Simulation summary

According to HSE06 ΔSCF, an O atom (bonded to 3 Hf at 2.04 to 2.19 Å; 1.8 Å into the orthorhombic HfO2 from the interface) in a stack of orthorhombic HfO2(100) on amorphous SiO2 (remark: atoms' shifts narrowly missed their lab check; one small model of the interface) has an O 1s CLS (ref. mean BE inside o-HfO2) of -0.07 eV.
According to PBEsol ΔSCF on r2SCAN geometries, Pb on Al's site in alpha-Al2O3 (R-3c) (charge +1, atom: O with 3 Al at 1.84 to 2.00 Å and 1 Pb at 2.03 Å, 2.0 Å from the defect) (remark: such values missed their lab check) has an O 1s core-level shift relative to the perfect crystal of 0.66 eV.
According to PBEsol ΔSCF on r2SCAN+rVV10 geometries, an O atom (in C2H8GaHfO3; bonded to Ga and Hf; accepting an H bond from O) of the adsorbed product of the step Hf-O-H* + GaMe3 → Hf-O-GaMe2* + CH4 (earlier: HfCl4 binds at O-H and loses Cl as HCl, then H2O replaces the grafted group's Cl with OH, releasing HCl (three times)) on α-cristobalite SiO2(101) surface with 4.9 single silanol groups per nm² (surface coverage 0.61 nm⁻²) (remark: not checked against measurements; the product may have lower forms) has an oxygen 1s core-electron binding energy shift (ΔCEBE) from O bonded to 2 H in gaseous H2O of -3.99 eV.
At the HSE06 ΔSCF on r2SCAN geometries level, an O atom (neighbours Zn at 1.96 Å (which has 4 O), Zn at 1.98 Å (4 O), In at 2.19 Å (6 O), In at 2.22 Å (4 O); 2.51 Å from the defect) at an O vacancy (charge 0; the missing O was bonded to 2 In and 1 Zn; nearest metals In at 1.6 Å, In at 1.7 Å, Zn at 2.2 Å, Ga at 3.2 Å and Zn at 3.3 Å) in reduced-density amorphous InGaZnO4 (ρ = 5.24 g cm⁻³) (remark: not checked against measurements; a learned potential made the glass) shows an oxygen 1s core-level binding energy minus its mean value in the film without defects of -0.24 eV.
According to r2SCAN ΔSCF, Y-site Sn in cubic yttrium(III) oxide (No. 206) (charge -1, on the Y site with 6 O at 2.28 Å, atom: O with 3 Y at 2.17 to 2.27 Å and 1 Sn at 2.55 Å, 2.5 Å from the defect) (remark: such values missed their lab check) has an O 1s core-level shift relative to the perfect crystal of -0.78 eV, an O 1s BE shift due to initial-state effects, relative to the perfect lattice of -0.55 eV and a core-hole screening component of the oxygen 1s XPS chemical shift vs. the defect-free crystal of -0.23 eV.
According to HSE06 ΔSCF, an O atom (bonded to 2 Si at 1.60 to 1.72 Å with an angle of 129°; 2.3 Å from the defect's centre; 1.0 Å into the amorphous SiO2 from the interface) at interstitial H (charge -1; 0.5 Å into the amorphous SiO2 from the interface) in a stack of SiO2/Si(111) interface (remark: atoms' shifts narrowly missed their lab check; one small model of the interface) has an O 1s CLS vs. the same atom with the defect absent of -1.22 eV.
At the PBEsol ΔSCF on r2SCAN+rVV10 geometries level, an O atom (in MoO2; bonded to Mo; one of 2 alike) of the adsorbed product of the step O-H* + O-MoO2Cl* → (O)2MoO2* + HCl (earlier: MoO2Cl2 binds at O-H and loses Cl as HCl) on silicon (100) surface (2×1) whose dimers each carry one hydrogen atom and one OH group, with all the groups on the same side of the row (surface coverage 0.85 nm⁻²) (remark: not checked against measurements; the product may have lower forms; less sure, as electrons probably drifted into a level that the hole pulls down) shows an O 1s XPS chemical shift referenced to the O atom bonded to Mo in the free MoO2Cl2 molecule of -3.28 eV.
According to PBEsol ΔSCF on r2SCAN+rVV10 geometries, an O atom (in C9H17N2O3Zr; bonded to 2 O) of the adsorbed product of the step O-Zr(C5H5)(NMe2)2* + O3 → O-Zr(NMe2)2(C5H5O3)* (earlier: ZrCp(NMe2)3 binds at O-H and loses NMe2 as HNMe2) on hydroxylated monoclinic ZrO2 (-111) facet with 4.5 μ-OH groups per nm² (surface coverage 0.75 nm⁻²) (remark: not checked against measurements; the product may have lower forms; less sure, as electrons probably drifted into a level that the hole pulls down) has a core-level O 1s binding-energy shift (relative to O bonded to 2 O in gaseous O3) of -8.04 eV.
At the HSE06 ΔSCF on r2SCAN geometries level, an O atom (neighbours Ga at 1.82 Å (which has 4 O), Zn at 1.99 Å (4 O), In at 2.06 Å (5 O)) in amorphous InGaZnO_x (In/Ga/Zn molar ratio 2/1/2) (sample 1, generated by quenching, no defect introduced) (remark: not checked against measurements; a learned potential made the glass) shows an oxygen 1s core-level binding energy minus its mean value in the film without defects of -0.10 eV.
At the LAK ΔSCF on r2SCAN geometries level, an O atom (bonded to 3 Hf at 2.04 to 2.11 Å; 2.5 Å from the defect's centre; 4.0 Å into the monoclinic HfO2(010) from the electrode's outer plane) at F on O's site (1.6 Å into the monoclinic HfO2(010) from the electrode's outer plane) in a stack of stack of HfO2 (monoclinic, (010) orientation) between TiN(001) electrodes with its oxygen content raised by 7.5 atoms/nm² (remark: atoms' shifts narrowly missed their lab check; one small model of the interface) shows an O 1s CLS vs. the same atom with the defect absent of 0.24 eV.
According to HSE06 ΔSCF on r2SCAN geometries, an O atom (neighbours In at 2.08 Å (which has 5 O), In at 2.11 Å (5 O), In at 2.27 Å (6 O), In at 2.27 Å (5 O)) in amorphous ternary oxide containing indium and zinc in a mole ratio of 5 to 1 (sample 2, generated by quenching, no defect introduced) (remark: not checked against measurements; a learned potential made the glass) has an oxygen 1s core-level binding energy minus its mean value in the film without defects of 0.50 eV.